Relaxed structures from a DFT study of a Ga vacancy near the interface of Al2O3 on Ga-terminated GaAs(001)

They can include metastable forms and reference structures, such as a clean host or a free molecule. Learned potentials proposed many of the starting structures, and made any amorphous part.

A periodic cell (Al56As48Ga55H2O95, charge +1), relaxed in HSE06:
256
Lattice="11.3358 0 0 0 11.3358 0 -0.0466 0.1965 31.2178" pbc="T T T"
O 1.78 4.11 0.218
Ga 8.669 8.683 0.165
Ga 2.578 8.818 0.243
Ga 8.164 2.736 0.281
Ga 5.792 5.491 0.346
Ga 0.133 11.25 0.325
Ga 5.26 0.464 0.494
Ga 2.863 2.901 0.968
As 9.805 4.29 1.408
As 1.251 7.152 1.49
As 7.053 7.264 1.499
As 4.09 10.054 1.724
As 9.883 10.054 1.749
As 1.325 1.345 1.922
As 6.948 1.456 1.893
As 4.356 4.434 1.977
Ga 8.436 5.737 2.937
Ga 11.199 2.96 3.017
Ga 5.587 8.594 3.021
Ga 2.673 5.835 3.057
Ga 11.27 8.527 3.069
Ga 8.428 0.031 3.213
Ga 2.759 11.347 3.311
Ga 5.679 2.957 3.357
As 9.815 1.558 4.53
As 1.297 4.348 4.476
As 9.816 7.124 4.47
As 4.131 7.222 4.491
As 4.17 1.506 4.638
As 7.103 4.436 4.596
As 1.287 9.927 4.601
As 6.966 9.952 4.55
Ga 11.22 0.094 5.941
Ga 11.226 5.743 5.928
Ga 5.546 5.791 5.93
Ga 8.397 8.527 5.935
Ga 5.584 0.063 6.003
Ga 2.696 2.942 5.964
Ga 8.437 2.95 5.999
Ga 2.737 8.573 5.999
As 9.797 9.995 7.345
As 1.289 1.504 7.389
As 6.992 1.519 7.384
As 4.132 4.359 7.368
As 9.835 4.352 7.413
As 1.294 7.154 7.384
As 6.956 7.169 7.398
As 4.133 10.008 7.41
Ga 2.706 0.087 8.817
Ga 8.411 0.091 8.775
Ga 5.532 2.909 8.789
Ga 11.215 2.915 8.822
Ga 8.369 5.737 8.812
Ga 2.71 5.757 8.804
Ga 5.53 8.585 8.816
Ga 11.2 8.587 8.789
As 4.117 1.502 10.246
As 9.795 1.491 10.246
As 1.283 4.349 10.216
As 6.948 4.308 10.229
As 4.1 7.187 10.245
As 9.77 7.179 10.23
As 1.273 10.001 10.236
As 6.965 10.037 10.178
Ga 5.597 0.097 11.633
Ga 2.693 2.954 11.629
Ga 5.527 5.749 11.62
Ga 11.202 5.764 11.638
Ga 8.351 8.646 11.604
Ga 11.228 0.099 11.67
Ga 8.343 2.876 11.666
Ga 2.652 8.576 11.687
As 9.757 4.348 13.028
As 4.066 4.384 13.043
As 6.942 7.204 13.03
As 1.318 1.541 13.078
As 6.9 1.506 13.148
As 1.261 7.113 13.14
As 4.181 9.976 13.059
As 9.771 9.996 13.057
As 4.865 7.868 14.219
Ga 2.86 0.187 14.447
Ga 11.173 2.969 14.467
Ga 5.49 3.068 14.493
Ga 8.241 5.652 14.45
Ga 11.091 8.511 14.477
Ga 8.357 11.373 14.476
Ga 2.702 5.705 14.61
As 1.306 10.076 15.624
As 9.701 1.581 15.838
H 3.372 6.546 15.782
As 6.593 4.691 15.907
As 9.672 7.043 15.919
As 4.077 1.664 15.988
As 1.238 4.271 16.004
As 7.268 10.168 16.349
Ga 5.422 8.488 16.619
Ga 8.061 3.117 16.895
Ga 0.047 0.285 17.01
Ga 5.856 0.557 17.216
Ga 0.08 5.986 17.338
Ga 8.225 8.204 17.521
Ga 2.369 2.728 17.601
Ga 2.195 8.999 17.557
O 6.915 1.928 17.942
O 0.804 7.742 17.914
O 4.022 8.784 17.86
O 6.464 7.711 18.057
O 1.226 1.248 18.188
O 8.732 3.729 18.492
O 11.132 10.418 18.452
O 4.853 11.249 18.667
Al 11.043 8.724 18.892
O 2.948 3.858 18.984
O 11.279 5.105 18.964
O 9.414 8.019 18.996
O 2.26 10.045 19.205
Al 7.618 2.438 19.508
Al 4.013 9.813 19.466
Al 1.061 11.353 19.564
Al 10.079 3.866 19.683
Al 5.935 7.613 19.811
Al 5.326 0.736 20.111
O 6.432 3.724 20.121
Al 4.451 3.972 20.125
Al 1.417 4.743 20.126
O 4.989 5.903 20.137
O 7.026 0.746 20.321
O 9.226 2.272 20.268
O 0.418 3.157 20.332
O 1.923 6.585 20.277
O 7.425 6.828 20.426
O 6.33 9.345 20.478
O 4.243 8.283 20.587
O 0.057 8.598 20.634
O 4.421 2.149 20.696
Al 8.914 7.689 20.705
Al 7.306 5.114 20.836
O 10.943 11.279 20.809
O 9.107 4.845 20.914
Al 3.541 6.58 20.935
O 1.892 0.881 20.987
O 4.319 10.895 21.076
O 3.113 4.623 21.275
O 8.845 9.357 21.26
Al 7.478 10.538 21.255
Al 9.802 1.144 21.379
Al 0.616 7.037 21.428
Al 0.958 2.216 21.676
O 0.378 5.255 21.676
Al 10.515 9.794 21.659
Al 3.447 1.079 21.759
O 9.96 7.085 22.074
Al 5.127 9.329 22.063
O 8.635 0.29 22.269
Al 10.061 5.216 22.429
O 6.805 5.196 22.539
O 10.827 1.88 22.626
O 2.205 2.707 22.838
O 3.654 6.702 22.76
O 6.518 10.376 22.845
O 6.102 7.906 22.943
Al 2.985 4.381 23.023
O 1.092 7.652 23.021
O 6.715 2.115 23.285
Al 5.423 6.223 23.283
O 3.723 9.4 23.341
O 4.072 0.792 23.374
O 9.063 3.838 23.359
O 10.839 9.691 23.372
Al 7.275 3.794 23.543
O 4.633 4.445 23.576
Al 7.715 0.358 23.792
Al 2.692 7.927 23.757
Al 10.708 7.575 23.871
Al 9.888 2.439 24.03
O 10.699 5.783 24.051
Al 7.146 8.902 24.054
O 1.571 0.649 24.273
Al 5.372 1.577 24.267
Al 3.16 10.86 24.366
Al 0.477 10.628 24.52
Al 1.574 2.542 24.634
O 2.071 4.412 24.557
O 8.298 10.173 24.559
O 8.868 7.793 24.688
O 8.814 1.381 24.872
O 11.201 3.057 24.988
O 5.329 6.319 25.029
O 1.896 9.628 24.961
O 6.477 0.501 25.227
O 6.816 4.208 25.175
O 4.643 2.643 25.433
Al 5.017 4.469 25.358
Al 10.897 4.775 25.439
O 2.401 7.154 25.43
Al 9.545 9.371 25.496
O 11.113 8.175 25.573
O 6.126 8.962 25.585
O 10.684 10.758 25.847
O 4.052 11.378 25.855
Al 2.283 5.443 26.012
Al 1.424 8.432 26.214
O 9.411 5.116 26.349
Al 5.876 7.337 26.319
Al 7.836 1.144 26.45
O 2.05 2.268 26.382
Al 5.694 10.524 26.377
Al 8.98 7.095 26.509
Al 3.73 1.701 26.566
O 3.81 4.87 26.617
Al 7.613 4.564 26.735
O 0.671 5.224 26.737
O 7.355 6.504 26.794
O 7.944 2.777 27.053
O 8.922 8.908 27.087
O 4.65 7.241 27.575
Al 10.567 11.069 27.578
O 6.722 11.476 27.618
O 2.121 9.015 27.737
O 9.111 0.681 27.81
Al 0.878 2.289 27.783
O 6.076 4.529 27.815
O 4.847 9.841 27.83
O 0.721 0.547 28.041
O 10.691 3.16 28.001
O 9.954 6.908 27.999
Al 10.395 5.167 28.124
O 4.371 1.649 28.18
Al 4.535 5.543 28.253
Al 9.032 2.649 28.447
Al 3.771 8.534 28.39
O 11.036 9.686 28.534
O 8.636 4.509 28.76
Al 9.681 8.539 28.776
Al 4.845 11.299 28.779
Al 1.449 10.341 28.931
O 3.02 5.41 29.039
O 1.893 2.844 29.104
Al 7.71 11.446 29.235
Al 6.958 4.852 29.312
O 3.046 11.287 29.283
Al 3.159 1.715 29.51
O 0.104 5.342 29.59
O 5.675 6.013 29.747
O 8.437 9.831 29.714
Al 1.733 4.592 29.764
O 8.299 1.839 29.888
O 3.511 8.499 30.06
O 6.019 11.441 30.088
H 10.768 0.952 30.406
O 9.788 7.711 30.475
O 1.196 10.155 30.714
O 6.913 4.222 30.941
O 3.944 1.965 31.041
Ga 10.866 6.247 31.154

A periodic cell (Al56As48Ga55H2O95, net moment 1 μB), relaxed in HSE06:
256
Lattice="11.3358 0 0 0 11.3358 0 -0.0466 0.1965 31.2178" pbc="T T T"
O 1.776 4.108 0.218
Ga 8.664 8.682 0.166
Ga 2.574 8.819 0.242
Ga 8.16 2.739 0.287
Ga 0.128 11.251 0.323
Ga 5.791 5.494 0.351
Ga 5.256 0.465 0.494
Ga 2.861 2.899 0.969
As 9.802 4.291 1.408
As 1.245 7.154 1.487
As 7.049 7.264 1.503
As 4.084 10.056 1.721
As 9.878 10.056 1.745
As 1.321 1.344 1.919
As 6.942 1.457 1.893
As 4.353 4.434 1.975
Ga 8.433 5.735 2.944
Ga 11.195 2.959 3.019
Ga 5.579 8.595 3.024
Ga 2.668 5.835 3.053
Ga 11.263 8.527 3.07
Ga 8.423 0.031 3.212
Ga 2.752 11.345 3.314
Ga 5.672 2.955 3.36
As 9.808 1.558 4.526
As 1.294 4.351 4.47
As 9.812 7.123 4.468
As 4.117 7.223 4.486
As 6.962 9.95 4.544
As 4.164 1.504 4.636
As 7.097 4.432 4.596
As 1.276 9.925 4.6
Ga 11.208 0.093 5.945
Ga 11.224 5.743 5.93
Ga 5.539 5.796 5.927
Ga 8.391 8.528 5.938
Ga 5.579 0.057 6.003
Ga 2.692 2.945 5.963
Ga 8.428 2.942 6.005
Ga 2.718 8.565 6.005
As 9.781 9.997 7.348
As 1.284 1.506 7.375
As 6.99 1.503 7.385
As 4.128 4.367 7.357
As 9.833 4.352 7.402
As 1.266 7.16 7.398
As 6.949 7.17 7.391
As 4.132 9.991 7.396
Ga 2.708 0.08 8.79
Ga 8.392 0.071 8.806
Ga 5.533 2.913 8.776
Ga 11.204 2.908 8.817
Ga 8.377 5.748 8.804
Ga 2.705 5.764 8.802
Ga 5.527 8.579 8.828
Ga 11.166 8.596 8.823
As 4.126 1.486 10.197
As 9.793 1.482 10.243
As 6.981 4.296 10.198
As 1.267 4.353 10.194
As 4.091 7.185 10.245
As 1.275 10.02 10.219
As 6.933 10.027 10.215
As 9.705 7.205 10.269
Ga 2.66 2.89 11.556
Ga 5.526 5.695 11.569
Ga 11.189 5.784 11.613
Ga 5.551 0.093 11.671
Ga 11.218 0.087 11.681
Ga 8.357 2.869 11.68
Ga 2.672 8.638 11.687
Ga 8.238 8.626 11.724
As 4.104 4.261 12.914
As 9.796 4.353 13.016
As 6.945 1.48 13.146
As 1.306 1.554 13.076
As 6.813 7.076 13.14
As 1.257 7.156 13.077
As 4.182 9.969 13.1
As 9.77 9.985 13.068
Ga 2.989 5.888 14.332
Ga 2.864 0.189 14.413
Ga 5.501 3.017 14.467
Ga -0.003 3.127 14.481
Ga 8.277 5.605 14.46
Ga 11.077 8.489 14.5
As 4.85 7.702 14.617
Ga 8.446 11.405 14.552
As 1.307 10.076 15.619
As 9.827 1.685 15.808
As 1.507 4.506 15.947
As 6.627 4.613 15.89
As 9.635 7.031 15.949
As 7.055 9.994 15.948
As 4.097 1.63 15.986
Ga 8.074 3.033 16.889
Ga 0.091 0.328 16.99
Ga 5.895 0.39 17.115
Ga 4.923 7.245 17.087
Ga 0.099 6.01 17.319
H 4.138 5.938 17.412
Ga 8.054 8.308 17.427
Ga 2.436 2.772 17.555
Ga 2.128 9.012 17.589
O 6.952 1.791 17.923
O 0.716 7.782 17.929
O 3.881 8.611 17.963
O 1.267 1.295 18.173
O 6.419 7.627 18.181
O 8.713 3.685 18.491
O 11.125 10.487 18.452
O 4.907 11.103 18.613
Al 10.938 8.788 18.85
O 11.298 5.054 18.921
O 2.964 3.852 19.002
O 9.293 8.147 18.953
O 2.249 10.081 19.224
Al 3.991 9.728 19.435
Al 7.627 2.386 19.485
Al 1.071 11.399 19.553
Al 10.083 3.827 19.665
Al 5.993 7.596 19.938
Al 5.352 0.667 20.016
O 6.445 3.687 20.114
Al 4.473 3.933 20.136
Al 1.431 4.718 20.102
O 9.243 2.222 20.245
O 5.05 5.882 20.239
O 7.036 0.707 20.328
O 0.421 3.14 20.347
O 1.943 6.572 20.265
O 7.482 6.802 20.503
O 4.448 2.087 20.625
O 4.268 8.259 20.64
O 0.001 8.576 20.591
O 6.381 9.307 20.552
Al 8.934 7.733 20.684
Al 7.319 5.079 20.845
O 10.973 11.277 20.836
O 9.121 4.787 20.916
Al 3.554 6.55 20.95
O 1.912 0.895 21.004
O 4.347 10.853 21.04
O 3.129 4.6 21.281
O 8.866 9.373 21.316
Al 7.492 10.539 21.292
Al 9.817 1.135 21.392
Al 0.618 7.033 21.392
Al 3.503 1.011 21.695
Al 0.976 2.222 21.702
O 0.389 5.257 21.657
Al 10.545 9.789 21.662
O 9.965 7.076 22.063
Al 5.134 9.321 22.07
O 8.634 0.313 22.295
Al 10.071 5.21 22.411
O 10.833 1.877 22.643
O 6.809 5.167 22.553
O 3.631 6.669 22.784
O 2.167 2.759 22.881
O 6.517 10.375 22.878
Al 2.969 4.416 23.037
O 1.091 7.664 22.991
O 6.093 7.892 22.963
O 4.066 0.793 23.346
O 6.715 2.11 23.299
Al 5.425 6.201 23.286
O 3.717 9.399 23.34
O 9.07 3.837 23.379
O 10.846 9.692 23.379
Al 7.285 3.783 23.56
O 4.624 4.438 23.588
Al 2.684 7.925 23.75
Al 7.713 0.364 23.81
Al 10.708 7.573 23.848
Al 9.892 2.437 24.042
O 10.708 5.783 24.041
Al 7.151 8.901 24.058
O 1.573 0.658 24.282
Al 5.359 1.574 24.26
Al 3.152 10.867 24.351
Al 0.477 10.641 24.521
Al 1.571 2.564 24.641
O 2.059 4.446 24.584
O 8.297 10.179 24.577
O 8.861 7.796 24.684
O 8.813 1.386 24.892
O 11.199 3.06 25.009
O 5.329 6.31 25.036
O 1.89 9.634 24.957
O 6.469 0.508 25.238
O 6.812 4.2 25.188
O 4.632 2.639 25.431
Al 5.011 4.464 25.363
Al 10.904 4.783 25.434
O 2.396 7.165 25.435
Al 9.551 9.369 25.492
O 11.108 8.168 25.565
O 6.126 8.961 25.591
O 4.048 11.38 25.841
O 10.688 10.756 25.851
Al 2.283 5.459 26.033
Al 1.416 8.442 26.207
O 9.414 5.12 26.346
Al 5.876 7.335 26.317
O 2.047 2.274 26.388
Al 5.69 10.525 26.371
Al 7.829 1.148 26.458
Al 8.983 7.096 26.504
Al 3.722 1.697 26.562
O 3.809 4.872 26.63
Al 7.614 4.568 26.741
O 0.663 5.235 26.753
O 7.357 6.507 26.798
O 7.94 2.78 27.067
O 8.927 8.909 27.086
O 4.65 7.245 27.577
Al 10.561 11.069 27.58
O 6.713 11.478 27.626
O 2.115 9.02 27.733
O 9.104 0.678 27.817
Al 0.874 2.291 27.785
O 6.076 4.534 27.823
O 4.838 9.847 27.824
O 0.715 0.55 28.044
O 10.69 3.161 28.008
O 9.954 6.911 27.998
Al 10.405 5.173 28.116
O 4.368 1.651 28.175
Al 4.536 5.548 28.259
Al 3.765 8.54 28.384
Al 9.031 2.657 28.455
O 11.033 9.688 28.538
O 8.637 4.518 28.761
Al 9.679 8.54 28.774
Al 4.85 11.305 28.773
Al 1.447 10.345 28.93
O 3.019 5.417 29.046
O 1.892 2.848 29.103
Al 7.71 11.448 29.236
Al 6.961 4.863 29.315
O 3.045 11.29 29.279
Al 3.158 1.717 29.507
O 0.105 5.346 29.59
O 8.432 9.831 29.713
Al 1.732 4.595 29.765
O 5.676 6.021 29.751
O 8.298 1.843 29.893
O 3.504 8.503 30.054
O 6.018 11.444 30.089
H 10.765 0.949 30.399
O 9.781 7.711 30.473
O 1.195 10.158 30.712
O 6.913 4.227 30.942
O 3.942 1.967 31.037
Ga 10.862 6.248 31.154

A periodic cell (Al56As48Ga55H2O95, charge -1), relaxed in HSE06:
256
Lattice="11.3358 0 0 0 11.3358 0 -0.0466 0.1965 31.2178" pbc="T T T"
O 1.747 4.093 0.224
Ga 8.662 8.697 0.155
Ga 2.561 8.825 0.226
Ga 8.16 2.746 0.254
Ga 5.798 5.494 0.323
Ga 0.127 11.257 0.318
Ga 5.257 0.471 0.482
Ga 2.859 2.907 0.975
As 9.809 4.291 1.382
As 1.253 7.151 1.467
As 7.062 7.262 1.482
As 4.094 10.055 1.698
As 9.891 10.054 1.739
As 1.335 1.336 1.917
As 6.959 1.458 1.867
As 4.37 4.438 1.958
Ga 8.458 5.737 2.926
Ga 11.214 2.966 3.001
Ga 2.691 5.845 3.04
Ga 5.599 8.602 3.003
Ga 11.292 8.528 3.06
Ga 8.443 0.04 3.199
Ga 5.699 2.959 3.341
Ga 2.782 11.345 3.306
As 1.328 4.35 4.447
As 9.849 7.117 4.45
As 9.84 1.559 4.507
As 4.152 7.231 4.464
As 6.995 9.947 4.525
As 4.205 1.5 4.62
As 7.136 4.428 4.574
As 1.317 9.918 4.589
Ga 11.252 0.095 5.925
Ga 2.739 2.95 5.944
Ga 11.273 5.745 5.921
Ga 5.594 5.812 5.898
Ga 8.441 8.53 5.921
Ga 5.623 0.055 5.996
Ga 8.474 2.944 5.995
Ga 2.767 8.566 6.004
As 1.338 1.5 7.346
As 4.188 4.385 7.31
As 9.844 9.989 7.325
As 7.05 1.494 7.367
As 9.892 4.346 7.389
As 1.323 7.154 7.392
As 7.019 7.163 7.371
As 4.195 9.979 7.392
Ga 5.6 2.942 8.725
Ga 2.759 0.075 8.775
Ga 8.461 0.056 8.793
Ga 11.275 2.904 8.805
Ga 2.791 5.77 8.792
Ga 8.455 5.751 8.803
Ga 5.618 8.573 8.826
Ga 11.232 8.6 8.824
As 4.189 1.529 10.11
As 9.874 1.463 10.222
As 1.363 4.34 10.167
As 7.058 4.285 10.176
As 4.181 7.185 10.235
As 1.356 10.002 10.218
As 7.02 10.025 10.213
As 9.782 7.203 10.275
Ga 2.734 2.858 11.547
Ga 5.565 0.129 11.578
Ga 5.608 5.678 11.557
Ga -0.002 5.803 11.589
Ga 8.442 2.851 11.657
Ga 2.848 8.711 11.714
Ga 11.292 11.403 11.681
Ga 8.308 8.611 11.764
As 4.181 4.235 12.893
As 9.955 4.312 12.939
As 1.442 7.145 13.049
As 7.042 1.425 13.09
As 1.407 1.497 13.084
As 9.894 9.944 13.108
As 4.426 9.993 13.062
As 6.851 7.055 13.158
Ga 8.502 5.662 14.306
Ga 3.038 0.114 14.367
Ga 5.551 2.907 14.389
Ga 3.142 5.862 14.379
Ga 0.097 3.075 14.46
Ga 0.003 8.497 14.509
Ga 8.481 11.318 14.566
As 5.021 7.539 14.861
As 7.02 4.361 15.66
As 1.693 9.891 15.747
As 10.019 1.52 15.776
As 1.585 4.458 15.926
As 9.835 7.031 15.861
As 4.186 1.607 15.991
As 7.067 9.937 15.993
Ga 5.674 6.115 16.729
Ga 8.312 2.819 16.903
Ga 0.337 0.17 16.95
Ga 5.921 0.347 17.208
Ga 0.214 5.985 17.306
Ga 8.206 8.198 17.312
Ga 2.466 2.742 17.555
H 4.564 5.458 17.606
Ga 2.514 8.791 17.844
O 7.053 1.758 17.915
O 6.692 7.249 17.917
O 0.904 7.719 17.959
O 1.359 1.243 18.183
O 11.239 10.416 18.435
O 8.747 3.666 18.471
O 4.229 8.381 18.546
O 4.841 11.216 18.684
Al 11.06 8.718 18.826
O 11.292 5.066 18.908
O 9.414 8.03 18.879
O 2.893 3.875 19.003
O 2.372 10.052 19.295
Al 7.575 2.456 19.489
Al 5.8 7.576 19.461
Al 1.13 11.336 19.564
Al 10.048 3.89 19.687
Al 4.129 9.754 19.753
O 6.366 3.788 20.034
Al 5.24 0.799 20.086
Al 4.375 4.03 20.115
Al 1.391 4.75 20.115
O 4.9 6.02 20.174
O 6.939 0.76 20.338
O 1.885 6.593 20.291
O 9.126 2.345 20.372
O 0.356 3.171 20.366
O 7.306 6.907 20.389
O 6.052 9.301 20.373
Al 8.846 7.688 20.566
O -0.014 8.615 20.599
O 4.367 2.218 20.708
O 9.031 4.941 20.848
Al 7.212 5.199 20.782
O 10.891 11.293 20.778
O 1.859 0.892 21.035
Al 3.474 6.683 21.021
O 3.875 8.423 21.115
O 8.72 9.367 21.11
Al 7.324 10.501 21.183
O 4.324 11.01 21.176
O 3.071 4.646 21.291
Al 9.736 1.133 21.369
Al 0.571 7.081 21.398
O 0.285 5.308 21.636
Al 10.387 9.806 21.586
Al 0.903 2.218 21.694
Al 3.417 1.142 21.8
O 9.865 7.153 22.046
O 8.573 0.232 22.235
Al 5.018 9.26 22.23
Al 9.975 5.284 22.378
O 6.727 5.192 22.503
O 10.769 1.845 22.638
O 6.472 10.307 22.823
O 2.136 2.769 22.854
O 3.543 6.564 22.902
Al 2.957 4.484 23.046
O 1.043 7.684 23.011
O 6.032 7.868 23.032
O 6.664 2.114 23.262
O 9.011 3.865 23.306
Al 5.377 6.184 23.323
O 10.736 9.688 23.324
O 3.978 0.852 23.453
Al 7.222 3.799 23.499
O 4.607 4.384 23.629
O 3.705 9.407 23.573
Al 7.655 0.349 23.749
Al 10.639 7.631 23.809
Al 2.636 7.92 23.783
Al 9.829 2.471 24
O 10.619 5.837 24.015
Al 7.128 8.866 24.079
O 1.481 0.686 24.282
Al 5.326 1.622 24.271
Al 3.067 10.896 24.444
Al 0.369 10.668 24.465
Al 1.518 2.579 24.617
O 2 4.464 24.57
O 8.229 10.196 24.575
O 8.761 7.819 24.678
O 8.751 1.4 24.832
O 11.141 3.095 24.965
O 1.754 9.688 24.998
O 6.812 4.218 25.148
O 5.298 6.289 25.076
O 6.411 0.498 25.198
Al 5.004 4.46 25.409
Al 10.871 4.82 25.386
O 4.67 2.649 25.514
O 2.317 7.192 25.465
Al 9.472 9.384 25.494
O 11.009 8.174 25.559
O 6.101 8.96 25.614
O 10.601 10.776 25.82
O 3.978 11.395 25.922
Al 2.235 5.474 26.023
Al 1.321 8.47 26.217
O 9.388 5.139 26.318
Al 5.851 7.338 26.335
Al 7.785 1.151 26.407
O 2.015 2.303 26.371
Al 5.641 10.529 26.362
Al 8.958 7.103 26.492
Al 3.69 1.726 26.591
O 3.747 4.875 26.635
Al 7.603 4.575 26.707
O 0.613 5.247 26.735
O 7.336 6.511 26.811
O 7.911 2.781 27.026
O 8.873 8.912 27.09
Al 10.526 11.083 27.548
O 4.609 7.245 27.578
O 6.677 11.493 27.596
O 2.074 9.024 27.736
O 9.066 0.686 27.786
Al 0.848 2.298 27.769
O 6.034 4.535 27.774
O 4.817 9.846 27.835
O 0.683 0.556 28.014
O 10.662 3.164 27.982
O 9.937 6.919 27.985
Al 10.395 5.179 28.081
O 4.337 1.677 28.205
Al 4.494 5.549 28.25
Al 9.001 2.656 28.413
Al 3.73 8.547 28.375
O 11.001 9.698 28.502
O 8.604 4.517 28.712
Al 9.649 8.547 28.759
Al 4.816 11.317 28.763
Al 1.413 10.354 28.911
O 1.853 2.84 29.104
O 3.001 5.4 29.074
Al 7.684 11.457 29.205
Al 6.931 4.855 29.269
O 3.009 11.297 29.272
Al 3.124 1.719 29.523
O 0.083 5.341 29.572
O 5.659 6.014 29.723
O 8.415 9.846 29.703
Al 1.702 4.582 29.773
O 8.281 1.85 29.861
O 3.491 8.495 30.047
O 5.999 11.454 30.067
H 10.767 0.965 30.398
O 9.775 7.725 30.456
O 1.169 10.151 30.692
O 6.908 4.226 30.902
O 3.929 1.968 31.041
Ga 10.851 6.258 31.134
